DFT results

Al$_{3}$Sc (space group Pm-3m, no. 221), random distribution of interstitial boron, 12.0 per 100 lattice sites by DFT-PBEsol -> root mean square deviation (RMSD) of atomic positions from the lattice sites 0.16 angstrom, max. principal strain vs. ideal crystal of equal volume, any cell, ±2 % points 1.3 %, average interstitial–Al coordination number 4, average interstitial–Sc coordination number 2
NiSi (space group Pnma), randomly placed Sn atoms on Si sites, 12.0 per 100 lattice sites, or 24% of the Si sites by DFT-PBEsol -> root mean square deviation (RMSD) of atomic positions from the lattice sites 0.18 angstrom, max. principal strain vs. ideal crystal of equal volume, any cell, ±2 % points 1.1 %
Si$_{2}$Ti (space group Fddd, no. 70), randomly distributed substitutional Ta on Ti sites, 6.2 per 100 lattice sites, or 19% of the Ti sites by DFT-PBEsol -> root mean square deviation (RMSD) of atomic positions from the lattice sites 0.02 angstrom, max. principal strain vs. ideal crystal of equal volume, any cell, ±2 % points 0.1 %